1. ε-Al8Fe5, point defect Ga_Al (12-fold site), 1 in 16: HISS density of states within about 0.4 eV of the Fermi level 0.259 states/eV per atom, spin polarisation near the Fermi level -1.97 %, net spin moment of the cell 24.72 μB, largest spin moment on one atom 2.899 μB
2. tetragonal Au4Cu4Ge in I4/mmm, No. 139, (001) surface, 7.5 Å film: GGA-PBEsol work function 4.93 eV
3. rhombohedral AlGaO2 in R-3m, No. 166, point defect F_O, 1 in 14: MS1 (remark: doubtful: it includes the strain energy of another functional's geometry) substitution energy 0.15 eV
4. cubic Pd7Ru in Fm-3m, No. 225, neutral point defect Va_Ru, 32-atom cell: r²SCAN density of states within about 0.4 eV of the Fermi level 1.567 states/eV per atom
5. tetragonal Al2HfV in P4/mmm, No. 123: SG4 density of states within about 0.4 eV of the Fermi level 0.791 states/eV per atom
6. monoclinic Al4Ga3N7 in C2/m, No. 12, point defect Pb_Al (site 2 of 2), 1 in 16: PET-OMat-S (machine-learned potential) substitution energy 7.23 eV
7. tetragonal Au3InN4Sr4 in I4mm, No. 107: rMS-RPBEl density of states within about 0.4 eV of the Fermi level 0.687 states/eV per atom
8. orthorhombic GaLa2Te in Cmcm, No. 63, (001) surface, 8.7 Å film: HSE density of states within about 0.2 eV of the Fermi level 0.644 states/eV per atom